Simulation summary

When CaNiGeSi2 (I4mm, #107) is calculated with r²SCAN, the E_f is -0.47 eV per atom.
We ran HSE06+D3(BJ) on Sn3SSe3Te2 (P3m1, #156) and found that its E_f is -0.33 eV per atom.
When Li2NaAuO (P4/mmm, #123) is calculated with SOGGA11, the E_f is -0.76 eV per atom.
We ran r²SCAN+rVV10 on tricopper antimonide (Cu3Sb) (I4/mmm, #139) and found that its E_f is 0.13 eV per atom. Experiment gives Cu3Sb (phase not stated) a formation enthalpy of -2.5 kcal/mol (298 K).
We ran LDA on Zn4TeSe3 (P-43m, #215) and found that its E_f is -0.60 eV per atom.
We ran LDA on MgCdIn4O8 (F-43m, #216) and found that its E_f is -1.85 eV per atom.
When Sr2Zn3Al4Si (P-4m2, #115) is calculated with HSE06 (remark: doubtful: it includes the strain energy of another functional's geometry), the E_f is -0.25 eV per atom.
When Be2Cd2STe3 (Pmm2, #25) is calculated with PBEsol, the E_f is -0.38 eV per atom.
When Mg5HgO6 (Amm2, #38) is calculated with PBEsol, the E_f is -2.27 eV per atom.
When Y4MoAl3 (I4/mmm, #139) is calculated with PET-OMat-S (machine-learned potential), the E_f is -0.21 eV per atom.
When CoNiB2 (Pmn2_1, #31) is calculated with r²SCAN, the E_f is -0.27 eV per atom.
We ran LDA on CuGaSeTe (I2_12_12_1, #24) and found that its E_f is -0.34 eV per atom.
We ran r²SCAN on Sr3ZnGe3Si2 (P-62m, #189) and found that its E_f is -0.31 eV per atom.
We ran PET-OMat-S (machine-learned potential) on MgInBi (F-43m, #216) and found that its E_f is -0.08 eV per atom.
When Rb2PdF2I2 (Pmm2, #25) is calculated with PBEsol, the E_f is -1.60 eV per atom.
We ran r²SCAN+rVV10 on SrCaIr2Fe2Ge4 (C222, #21) and found that its E_f is -0.47 eV per atom.